(Y, W) co-doped anatase TiO2 (2 Y_Ti + 1 W_Ti in 16 f.u.), most stable configuration found, fully relaxed cell | r2SCAN+rVV10 (remark: this method missed its lab check; the rutile cell can't hold a distortion that may lower it; these methods wrongly put other TiO2 phases below rutile) | energy with the rutile phase taken as zero: 14.4 meV per formula unit
Ti-site co-substituted α-PbO2-type TiO2 (2 Mg + 4 Sb, 12-f.u. cell), most stable configuration found, fully relaxed cell | LDA (remark: the same calculation in r2SCAN+rVV10 missed its lab check; these methods wrongly put other TiO2 phases below rutile; the α-PbO2-type cell's phonons weren't tested) | energy with the rutile phase taken as zero: 2.3 meV per formula unit
Ga/Cl co-substituted anatase TiO2 with 1 Ga on the Ti sublattice and 1 Cl on the O sublattice per 16 f.u., most stable configuration found, fully relaxed cell | HSE06 on r2SCAN+rVV10 geometries (remark: the same calculation in r2SCAN+rVV10 missed its lab check; the rutile cell can't hold a distortion that may lower it; these methods wrongly put other TiO2 phases below rutile) | energy with the rutile phase taken as zero: -54.5 meV per formula unit
(Mg, Sb) co-doped anatase TiO2 (4 Mg_Ti + 8 Sb_Ti in 12 f.u.), most stable configuration found, fully relaxed cell | HSE06 on r2SCAN+rVV10 geometries (remark: the same calculation in r2SCAN+rVV10 missed its lab check; these methods wrongly put other TiO2 phases below rutile) | energy with the rutile phase taken as zero: 311.1 meV per formula unit
(Sc, P) co-doped anatase TiO2 (1 Sc_Ti + 1 P_Ti in 16 f.u.), most stable configuration found, fully relaxed cell | LDA (remark: the same calculation in r2SCAN+rVV10 missed its lab check; these methods wrongly put other TiO2 phases below rutile) | energy with the rutile phase taken as zero: -15.0 meV per formula unit
Ti-site co-substituted α-PbO2-type TiO2 (3 Sb + 1 Li, 16-f.u. cell), most stable configuration found, fully relaxed cell | HSE06 on r2SCAN+rVV10 geometries (remark: the same calculation in r2SCAN+rVV10 missed its lab check; the rutile cell can't hold a distortion that may lower it; these methods wrongly put other TiO2 phases below rutile; the α-PbO2-type cell's phonons weren't tested) | energy with the rutile phase taken as zero: 18.8 meV per formula unit